First-principles data

Compound	Symmetry	Method	Result
AgF₃	P6₁22	r2SCAN meta-GGA	density of states effective mass for electrons 3.2 m0; effective density of states in the conduction band at 300 K 1.5e+20 cm⁻³; CB1–CB2 separation 0.07 eV; hole effective mass mh* 1.8 m0; m*_DOS,h 2.4 m0; NV (300 K) 9.4e+19 cm⁻³
ZnCO₃	Pnma	r2SCAN meta-GGA	hole effective mass along the b axis 2.6 m0; hole effective mass along [001] 2.8 m0; hole effective mass along the a axis 39 m0
KPdSb₂	R3m	r2SCAN+rVV10	mean imaginary part of the interband dielectric function from 800 to 2500 nm 12
Sr₄InN	Cmcm	r2SCAN+rVV10	Drude plasma frequency 1.78 eV; root-mean-square Fermi velocity 2.80 ×10⁵ m/s; ρλ 49.9 ×10⁻¹⁶ Ω m²; smallest intraband plasma frequency 0.84 eV; maximum plasma frequency 2.62 eV; resistivity × MFP along the best axis 26.4 ×10⁻¹⁶ Ω m²
Ti₅In₂Sn	I4/mmm	r2SCAN meta-GGA	stiffness matrix element C11 155 GPa; stiffness matrix element C12 96.8 GPa; stiffness matrix element C13 71.4 GPa; stiffness matrix element C33 162 GPa; stiffness matrix element C44 86.0 GPa; stiffness matrix element C66 94.0 GPa
Ag₆PbF₁₂	R3̄	HSE06 hybrid DFT	theoretical VBM–CBM gap 0.00 eV
LaMg₂Ir	Cmcm	r2SCAN meta-GGA	avg. Bader charge (La) 1.22 e; avg. Bader charge (Mg) 1.11 e; avg. Bader charge (Ir) -3.44 e
AgSnTeSe₄	Imma	r2SCAN+rVV10	DOS at the Fermi level (SOC included) 0.36 per eV per atom